Simulation summary

DFT (LDA) run on C14H14N4O4 [#2] finished: calculated smallest direct gap = 1.505 eV
DFT-PBEsol run on InBAl2N4 [#156] (remark: without LO-TO splitting) finished: ω_max(Γ) = 1140 1/cm
DFT-PBEsol run on Cd2Mg4S5Se [#156], applied [11-20]–[0001] shear of +1.5% finished: conduction-band effective mass = 0.21 m0
WC run on BaLa2SnO6 [#148] finished: Debye temperature Θ_D from the average sound velocity = 328.5 K
HISS run on Ti2CoPd2Si4 [#164] finished: calculated E_g = 0.0 eV
DFT (LDA) run on calcium nitride [#194] finished: conduction-band effective mass = 0.27 m0
DFT-HSE06 run on NbTiW4CN5 [#6] finished: heat of formation = -0.7 eV per atom
DFT-r2SCAN run on Rb2CuNiCl6 [#164], (0001) biaxial strain, ε = -1% (remark: doubtful: the average over energy may be far from the value at the Fermi level itself, and can even change the other way) finished: electronic density of states near the Fermi level (within about 0.2 eV) = 0.459 states/eV per atom
mBEEF run on ErAgTe2 [#113], under 1 GPa finished: net spin moment = 0.7 Bohr magnetons per atom
DFT-r2SCAN run on Sc2TiInO6 [#146] finished: calculated E_g = 0.0 eV
rVV10 run on Ir2ZnAl [#123] (remark: doubtful: it includes the strain energy of another functional's geometry) finished: relative energy vs. Fm-3m ordering = 14.81 meV atom⁻¹
DFT-HSE06 run on Cd3Hg2S4Se [#119] finished: heat of formation = -0.5 eV per atom
Stillinger-Weber (force field) run on Cd2ZnS2Te [P3m1] finished: mean atomic volume = 26 Å^3/atom
HSE06+D3(BJ) run on SnTi2Te3Se3 [#156] finished: calculated E_g = 0.0 eV
DFT-PBEsol run on Ru6CoAl [#200] finished: electronic density of states near the Fermi level (within about 0.2 eV) = 1.414 states/eV per atom, electron spin polarization in an energy window around E_F = -1.61 %, highest spin moment of any atom = 1.472 μ_B
MACE-MPA-0 (machine-learned potential) run on Ir2Bi5O12 [#12], applied [001]–[010] shear of +2.25% finished: elastic strain energy = 0.805 meV atom⁻¹, shear stress component = 0.764 GPa